Calculated properties

Calculations on C18H10Cl2Bi2 [P21/c] with r2SCAN+D3(BJ) yield a formation energy from the elements of 0.10 eV atom⁻¹.

Calculations on BaMn2PAs [I4mm] with rMS-RPBEl (remark: doubtful: it includes the strain energy of another functional's geometry) yield a formation energy from the elements of -0.64 eV atom⁻¹.

With DFT-PBEsol, we obtain for CCrGaZr [P3m1] a formation energy from the elements of -0.40 eV atom⁻¹.

Calculations on NbS5Ta [Immm] with DFT (r2SCAN) yield a formation energy from the elements of -0.75 eV atom⁻¹.

Calculations on Ca2LuP3Pt7 [I-4m2] with SG4 yield a formation energy from the elements of -1.05 eV atom⁻¹.

Calculations on Li3SbSSe3 [R3m] with DFT (LDA) yield a formation energy from the elements of -0.69 eV atom⁻¹.

Calculations on BeCd3SeTe3 [Amm2] with MACE-MPA-0+D3(BJ) (machine-learned potential) yield a formation energy from the elements of -0.37 eV atom⁻¹.

Calculations on S4Se2TaW2 [P3m1] with RPA@r2SCAN (remark: doubtful: it includes the strain energy of another functional's geometry) yield a formation energy from the elements of -0.89 eV atom⁻¹.

Calculations on TiNi3Si2 [P-6m2] with DFT-PBEsol yield a formation energy from the elements of -0.37 eV atom⁻¹.

Calculations on Bi2O2Se3Sr2 [C2/m] with DFT-PBEsol yield a formation energy from the elements of -1.56 eV atom⁻¹.

Calculations on Sr2Cu2CoO2Se2 [I4/mmm] with DFT-PBEsol yield a formation energy from the elements of -1.34 eV atom⁻¹.

Calculations on SnGe3STeSe2 [Amm2] with DFT (LDA) (remark: doubtful: it includes the strain energy of another functional's geometry) yield a formation energy from the elements of -0.26 eV atom⁻¹.

With PET-OMat-S (machine-learned potential), we obtain for IrNi2PtTi2Tl2 [P-4m2] a formation energy from the elements of -0.17 eV atom⁻¹.

Calculations on Al4NbTa2W2 [C2/m] with DFT (r2SCAN) yield a formation energy from the elements of -0.16 eV atom⁻¹.

With DFT (r2SCAN), we obtain for N6S2TeZr6 [P-31m] a formation energy from the elements of -1.83 eV atom⁻¹.

Calculations on B2KO6Sb [R-3] with DFT (r2SCAN) yield a formation energy from the elements of -2.26 eV atom⁻¹.